First-principles data

When Li-Ta co-doped wurtzite GaN with 16.7% Li and 16.7% Ta on the cation sites (0 GPa, Ga32Li8Ta8N48 quasirandom supercell, single configuration) is calculated with r2SCAN (remark: not checked against measurements), the c-axis longitudinal acoustic velocity with piezoelectric stiffening is 5.44 km s⁻¹.

We ran r2SCAN+rVV10 on Na-In co-doped wurtzite ZnO with 16.7% Na and 16.7% In on the cation sites (0 GPa, Zn32Na8In8O48 quasirandom supercell, single configuration) (remark: not checked against measurements; the gap is narrow, which makes responses unsure) and found that its c-axis longitudinal acoustic velocity with piezoelectric stiffening is 5.24 km s⁻¹.

When wz-GaN with a cation-site Nd concentration of 33.3% (0 GPa, Ga32Nd16N48 quasirandom supercell, single configuration) is calculated with r2SCAN+rVV10 (remark: not checked against measurements), the c-axis longitudinal acoustic velocity with piezoelectric stiffening is 6.00 km s⁻¹.

We ran HSE06 on wurtzite AlN with Fe on 8.33% of the cation sites (stress-free, one quasi-random Al44Fe4N48 cell) and found that its c-axis longitudinal acoustic velocity with piezoelectric stiffening is 10.68 km s⁻¹.

We ran HSE06 on wurtzite GaN with Cr on 4.17% of the cation sites (stress-free, one quasi-random Ga46Cr2N48 cell) (remark: not checked against measurements) and found that its c-axis longitudinal acoustic velocity with piezoelectric stiffening is 8.06 km s⁻¹.